| compound | symmetry | system | theory | remark | result |
|---|---|---|---|---|---|
| Li<sub>2</sub>TaSbO<sub>6</sub> | R3 | pressure: 12 GPa | vdW-DF-cx | - | computed band gap E<sub>g</sub> 3.01 eV |
| SbB<sub>2</sub>As<sub>3</sub> | Cmc2<sub>1</sub> | pressure: 16 GPa | PBE | - | cell volume per atom 16.0 A^3/atom |
| YAu<sub>2</sub>Tl | Fm-3m | - | PET-OMat-S (machine-learned potential) | - | minimum optical phonon frequency ω<sub>min</sub> at the Γ point (imaginary modes negative) 56.92 cm⁻¹ |
| Cu<sub>2</sub>CoSnS<sub>4</sub> | Fmm2 | - | SCAN | - | magnetization M 0.00 μB/atom |
| Hf<sub>3</sub>S<sub>4</sub>Se<sub>2</sub> | - | 2D form, -1.5% in-plane biaxial strain | r2SCAN | - | electron affinity χ 5.01 eV |
| Ga<sub>6</sub>AlP<sub>3</sub>As<sub>4</sub> | R3m | ε<sub>biax</sub> = +2% in the (0001) plane, all other strains zero | RPBE | - | computed E<sub>g</sub>^dir 0.982 eV |
| LuGaO<sub>3</sub> | P6<sub>3</sub>/mmc | ε<sub>biax</sub> = -1.6% in the (11-20) plane | PBE | - | mean in-plane stress (negative in compression) -4.205 GPa |
| BiTiAl2O6 | R3 | - | PET-OMat-S (machine-learned potential) | without LO-TO splitting | top zone-centre optical mode 679 cm⁻¹ |
| vacancy-ordered double perovskite Cs<sub>2</sub>PbCl<sub>6</sub> | - | under uniaxial strain of +1.5% in the [111] direction | PBE+D3(BJ) | - | average electron effective mass 0.64 m_0 |
| ordered W<sub>0.75</sub>Mo<sub>0.25</sub>O<sub>3</sub> | I4mm | ε<sub>biax</sub> = -0.5% in the (001) plane | HSE06@PBE | - | computed E<sub>g</sub>^dir 2.013 eV |
| ScNbO<sub>4</sub> | P-4m2 | pressure: 20 GPa | PBE | - | ΔV/V -9.230 % |
| ordered Cd<sub>0.8</sub>Hg<sub>0.2</sub>Se | P3m1 | - | PBEsol | - | cell volume per atom 28.4 A^3/atom |